{"compound": "surface reaction MoCl₅_ads → MoCl₄_ads + Cl_ads on Mo(321) with 10.8 × 10¹⁴ cm⁻² of preadsorbed H", "system": "supercell area of 1.11 nm²", "method": "optB88-vdW//rev-vdW-DF2", "remark": "the same calculation in rev-vdW-DF2 missed its lab check on clean surfaces' barriers; it may split as it lands; the saddle has no imaginary mode on a rigid slab; the layer rearranges into a higher form than its reference, and a lower one may exist; further bonds break past the saddle", "barrier height from the adsorbed reactant to the transition state [eV]": 0.27}
{"compound": "the reaction CH3CH2I* → CH2CH2I* + H* on Rh(111) precovered with 3.0 PF3 per nm²", "system": "1.01 nm² cell", "method": "rev-vdW-DF2", "remark": "further bonds break past the saddle", "length of the breaking C-H bond in the transition state [Å]": 1.55, "modulus of the imaginary harmonic frequency of the transition structure on a rigid slab [cm-1]": 933, "transition-state net Bader charge of the adsorbate [e]": 0.29, "ΔZPE‡ (forward) [eV]": -0.17}
{"compound": "interstitial C near the interface between nitrided SiO₂ and the polar faces of 4H-SiC", "system": "0.6 Å into the amorphous SiO2 from interface 2, the C face, (000-1), of 4H-SiC against nitrided SiO2, bonded to 1 C + 3 Si at charge +2, bonded to 1 C + 2 Si at charge -4", "method": "HSE06 hybrid DFT", "remark": "one site in one model; its rebonding leaves an atom further out short of a bond; the defect moves or rebonds away from this site; this method missed its lab check", "C1̄3 A_iso for the atom with the most unpaired spin in the -2 charge state [MHz]": 17.6}
{"compound": "cuprite red copper oxide", "system": "N-for-O substitution (NO), net spin moment: 1 μB for charge 0, 0 μB for charge -1", "method": "DD-r2SCAN", "remark": "from an extrapolated curve; such barriers missed their lab check, and real ones can be far lower", "classical hole trapping barrier from configuration-coordinate potential energy curves, defect charge -1 before capture [eV]": 1.63}
{"compound": "amorphous phase of MgAl₂O₄", "system": "one Kr atom, in the limiting constriction of one cell, whose centre lies 0.8 Å from the nearest atom of the undistorted network, shortest contact 2.43 Å for Kr···Al", "method": "rev-vdW-DF2 on r2SCAN+rVV10 geometries", "remark": "not checked against measurements; a learned potential made the glass; bonds of the glass change; a lower path may be missing", "percolation barrier for permeation through the glass, measured from the free gas [eV]": 5.90, "diffusion barrier (highest point on the lowest-barrier path through the glass, relative to the lowest-energy site) [eV]": 3.00}
{"compound": "β-gallium sesquioxide", "space_group": "C2/m", "system": "pair made of an Al-for-Ga substitution and a Ti-for-Ga substitution (AlGa–TiGa), charge 0, spin 1/2, on the Ga site with 6 O at a mean 2.00 Å and the Ga site with 6 O at a mean 2.00 Å, about C1 symmetry, nucleus: Ga with 4 O at 1.83 to 1.86 Å, 3.46 Å from the atom with the most spin", "method": "HSE06 hybrid DFT", "⁶⁹Ga quadrupole coupling constant [MHz]": 15.0, "electric field gradient asymmetry parameter": 0.81, "N↑ − N↓ in the atom's Voronoi cell [electrons]": 0.000}
{"compound": "MFM capacitor at V = 0 (film: Pca21 ZrO₂ (111), both electrodes: Ru (0001))", "system": "6 cation planes thick, hcp Ru strained to fit the film, abrupt single-domain model, polarization counted from cubic fluorite, with 1/2 F added for each outermost cation at its top interface", "method": "LDA on r2SCAN+rVV10 geometries", "remark": "not checked against measurements; rough, as the potential in the film isn't linear; such voltages were far off in lab checks, mostly with the wrong sign", "V_bi at D = 0 (top electron barrier minus bottom) [V]": -0.01}
{"compound": "interstitial B near the a-HfO₂/a-InGaZn₄O₇ interface", "system": "1.3 Å into the amorphous InGaZn4O7 from interface 2, bonded to 4 O at charge +3, Fermi level at the VBM of amorphous InGaZn4O7, against α-rhombohedral B", "method": "HISS", "remark": "one site in one model; includes a wider rearrangement of the stack; not converged with the cell's size; not checked against measurements", "E_f (q = +3) [eV]": -13.07}
{"compound": "zinc and titanium co-doped AlN, hexagonal BN-like polymorph with planarity enforced, 16.7% and 16.7% of cation sites respectively", "system": "pinned to the wurtzite polymorph's (0001) surface mesh, biaxial in-plane strain of +1%, cation disorder from a single Al₃₂Zn₈Ti₈N₄₈ SQS", "method": "r2SCAN+rVV10", "remark": "not checked against measurements", "lattice parameter a [Å]": 3.195, "c-axis length [Å]": 4.455}
{"compound": "atomic H on the (111) facet of NiSi terminated by both Ni and Si, precovered with 5.2 CH₃ per square nanometre", "system": "supercell area of 1.16 nm²", "method": "rev-vdW-DF2", "nearest-neighbour H_ads–Ni_surf distance [Å]": 1.63, "nearest-neighbour H_ads–Si_surf distance [Å]": 1.69}
{"compound": "reaction Ru(C2H5)Cp(CO)2* + H* → Ru(C2H5)(CO)2* + CpH* on Ru(10-15) precovered with 11.8 H per nm²", "system": "supercell area of 1.69 nm²", "method": "harmonic transition-state theory on RPBE//rev-vdW-DF2", "remark": "only an estimate, as no saddle converged; may be too fast, as any rise to the separated fragments isn't counted", "log10 k_fwd (s⁻¹ per site, unit coverages) at 200 °C": -8.7, "log10 k_fwd (s⁻¹ per site, unit coverages) at 300 °C": -4.6, "log10 k_fwd (s⁻¹ per site, unit coverages) at 400 °C": -1.7}
{"compound": "NbB₂ (niobium diboride)", "space_group": "P6/mmm", "system": "vacancy-mediated migration of Mg, substitutional on the Nb site, paired with V_Nb", "method": "PBEsol on r2SCAN geometries", "remark": "not checked against measurements; activation energies built on it missed their lab check", "barrier to migration parallel to the (001) plane [eV]": 6.52, "upper bound on the barrier to 3D long-range migration, E_m [eV]": 8.88, "highest transition-state energy among the impurity hops, referenced to the ground-state impurity–vacancy complex [eV]": 2.89}